Simulation summary

Calculations on a complex of Si incorporated on the B sublattice and Si incorporated on the B sublattice (Si_B–Si_B) in B1 N1 [F-43m] (charge +1, spin 1/2, about C2v symmetry, nucleus: Si with 4 N at 1.70 to 1.73 Å, part of the defect and with the most spin, mean of 2 alike) with hybrid DFT (HSE06) (remark: the isotropic part lacks core polarization) yield a smallest-magnitude principal value of the ²⁹Si hyperfine tensor of -37.6 MHz, a median-magnitude eigenvalue of A(²⁹Si) of -37.8 MHz and a largest-magnitude principal component of A(²⁹Si) of -109 MHz.

Calculations on a substitutional Ru dopant (Ru_C) in C [Fd-3m] (charge -1, spin 1/2, about C3v symmetry, nucleus: C with 3 C at 1.49 to 1.50 Å and 1 Ru at 1.81 Å, 1.81 Å from the atom with the most spin) with r²SCAN on HSE06 geometries (remark: in a test radical the isotropic part was over 25% off the all-electron value) yield an isotropic ¹³C hyperfine coupling constant of 79.8 MHz and an axial component b of the carbon-13 hyperfine tensor (A∥ = a + 2b) of 28.3 MHz.

Calculations on the H interstitial (H_i) in cuprite Cu2O (charge +1, Cs symmetry, local vibrational mode: the 3rd highest of 6 found about its light atoms, a bend or wag of H across its bond to O) with DFT (r2SCAN) (remark: the structure may be metastable in r2SCAN) yield a mode kinetic energy fraction on the defect H of 0.93, a mode kinetic energy fraction on O at 0.98 Å from the defect's H of 0.07 and an angular deviation from ⟨110⟩ of the motion of the hydrogen atom in the defect of 4 deg.

Calculations on Ga on Si's site next to Te on Si's site in diamond cubic Si [Fd-3m] (in its lowest form at each charge) with DFT (r2SCAN) yield a lowest eigenvalue of the elastic dipole tensor in charge state 0 (positive for lattice expansion) of 5.8 eV, an intermediate eigenvalue of the elastic dipole tensor in charge state 0 (positive for lattice expansion) of 10.0 eV and a largest principal value of the elastic dipole tensor in charge state 0 (positive for lattice expansion) of 10.0 eV.

With r²SCAN with semicore states, we obtain for an In atom (bonded to 5 O at 2.10 to 2.22 Å) in amorphous mixed oxide of indium, gallium and zinc in the atomic proportions 2:3:1 (defect-free, melt-quenched sample 7) (remark: such values missed their lab check, which had only other elements; a learned potential made the glass) a ¹¹⁵In NMR quadrupolar coupling parameter C_Q of 206 MHz.

With r²SCAN+rVV10, we obtain for zinc adatom on a free-standing trigonal-prismatic (2H) WS2 monolayer (remark: not checked against measurements) a binding energy of the free neutral atom to the sheet (positive if bound) of 0.17 eV.

Calculations on a complex of Ga incorporated on the Si sublattice and B incorporated on the Si sublattice (Ga_Si–B_Si) in alpha-quartz SiO2 (lowest-energy structure taken separately for each charge) with DFT (r2SCAN) (remark: the supercell may bias an open shell's anisotropy; not checked against measurements) yield a lowest of the three principal elastic dipole components, charge -1, Fermi level pinned to the VBM (positive = lattice dilation) of -4.5 eV, a middle principal elastic dipole moment at charge -1, Fermi level at VBM (sign convention: positive expands the crystal) of -0.9 eV and a most positive principal value of the elastic dipole tensor for charge state -1, Fermi level pinned at the VBM (positive for an expansive defect) of 2.7 eV.

With r²SCAN+rVV10//rev-vdW-DF2, we obtain for Ta–Cl bond cleavage in TaCl* on Al-terminated Al3Ta(110) precovered to 8.6 C per nm² (A = 1.4 nm²) (remark: the same calculation in rev-vdW-DF2 missed its lab check on clean surfaces' barriers; the surface itself rearranges; the layer has a lower arrangement that the search missed; the saddle has no imaginary mode on a rigid slab; may include a further rebuilding of the surface) an energy barrier for the surface reaction from the adsorbed initial state of 1.05 eV.

Calculations on Co on Dy's site in Dy2O3 [Ia-3] (on the 8a site with 6 O neighbours at a mean 2.28 Å, with the pure elements as reservoirs) with rev-vdW-DF2 with HSE06 band edges (remark: the guest's 4f shell is frozen; not checked against measurements) yield a defect formation energy E^f for a mid-gap Fermi level of 8.18 eV and a defect charge state q (E_F at midgap) of -1 e.

Calculations on one He atom in SnO2 with an amorphous structure (at one cell's bottleneck, in a ring of 4 Sn and 4 O atoms, centred 1.56 Å from the nearest atom of the undisturbed glass, closest contacts He to O 1.96 Å and He to O 2.04 Å, at the transition state) with r²SCAN+rVV10 (remark: a learned potential made the glass) yield a Bader charge on He of -0.05 e, a greatest distance moved by any atom of the glass of 0.41 Å and an E_strain (glass) of 0.56 eV.

With DFT (r2SCAN), we obtain for an O atom (neighbours Ga at 1.83 Å (which has 4 O), Zn at 1.92 Å (4 O), Ga at 1.97 Å (4 O), Zn at 2.37 Å (5 O); 2.63 Å from the defect) at interstitial H (charge -1; as H on metal; nearest metals Ga at 1.6 Å, Ga at 2.7 Å, Ga at 2.9 Å, Zn at 3.2 Å and Zn at 3.4 Å) in amorphous mixed oxide of indium, gallium and zinc in the atomic proportions 1:2:1 (remark: not checked against measurements; a learned potential made the glass; usually not the lowest form at this charge; without the cell's charged background, about 0.2 eV higher per unit of positive charge; with the core hole its sign may differ) an initial-state O 1s core-level binding energy shift relative to the O average in the defect-free film of 0.18 eV and an initial-state contribution to the O 1s binding energy shift, referenced to the same atom with no defect present of -0.54 eV.

With optB88-vdW on rev-vdW-DF2 geometries, we obtain for an ordered monolayer of the thiol C11H24S (R-SH → RS* + ½ H2, R = undecyl) on pristine Ta(110) (remark: not checked against measurements; a small difference, which magnifies errors) a differential reaction energy per molecule from 3.72 to 4.35 molecules/nm² (negative = favorable) of -3.6 eV and a differential reaction energy per molecule from 4.35 to 5.21 molecules/nm² (negative = favorable) of -3.1 eV.

Calculations on oxygen interstitial in low-density a-InGaZnO4 with a density of 4.75 g cm⁻³ (site where it relaxes to a peroxide ion in the 0 charge state, with one O coordinated to In at 2.17 and 2.25 Å and the other to Zn at 2.09 Å and In at 2.16 Å) with HISS (remark: a learned potential made the glass; not checked against measurements, and a related check on crystals missed; a single hole may be bound too weakly; one site in one model; includes a lasting rearrangement of the glass) yield an E_c − ε(0/-) of 0.60 eV and an ε(-/2-) − E_v of 1.49 eV.

Calculations on initially bare Mo(211), after adsorbing 16.5 S per nm² (0.97 nm² cell) with r²SCAN+rVV10 (remark: a rebuilt layer, which a real surface needn't reach; from a provisional projection; r2SCAN+rVV10's magnetism here may be an artefact) yield an initial-state average ICOHP of the back bonds to Mo left unbroken, for surface Mo that gains 1 added S neighbours of -1.93 eV and a post-modification mean ICOHP of surviving Mo-Mo back bonds at surface Mo bonded to 1 added S of -1.95 eV.

With B3LYP-D4/C-PCM, we obtain for the second transition state in the aqueous oxidation of the Si-H bond of Si(SiH3)3-H (a cluster model of silicon) by HO2⁻ (1 further explicit water, etchant at 1 mol/L, multistep oxidation; at this point: H-O forms, Si-H breaks and O-O breaks) a Si–H distance to the leaving group of 1.601 Å and an imaginary frequency magnitude of 691 cm-1.

With rev-vdW-DF2, we obtain for the band of the symmetric N-H stretch of weakly hydrogen-bonded NH2 bonded to Al (2 modes per cell) at the reacting site after the step N-H* + N-Hf(NH2)3* → (N)2Hf(NH2)2* + NH3 (earlier: HfCl4 binds at N-H and loses Cl as HCl, then NH3 replaces the grafted group's Cl with NH2, releasing HCl (three times)) on AlN(10-10), with one NH2 on each top Al and one H on each top N (0.9 nm² cell) (remark: not checked against measurements; the product may have lower forms) a surface-normal component of the infrared intensity per cell of 0.1 km/mol.